## dissociation of adsorbed CH2OH into adsorbed HCHO and H on Mo(321)
optB88-vdW//rev-vdW-DF2 results
remark: not checked against measurements
ΔE_rxn (species adsorbed separately): -1.24 eV